Computed values

Within GGA-PBE, a 2D sheet of TaSSe (biaxially strained in plane by +4%) is found to have a nearest-neighbor distance averaged over all atoms of 2.560 angstrom, a thickness excluding van der Waals radii of 3.152 angstrom, a shortest Ta nearest-neighbour distance of 2.513 angstrom and a maximum first-shell bond length around tantalum of 2.655 angstrom. alpha-HgI2 (space group P42/nmc) (+2.4% biaxial strain in the (001) plane, other dimensions held) was studied in PBE+D3(BJ), where its nearest-neighbor distance averaged over all atoms equals 2.852 angstrom, its shortest I nearest-neighbour distance equals 2.852 angstrom and its maximum first-shell bond length around iodine equals 2.852 angstrom.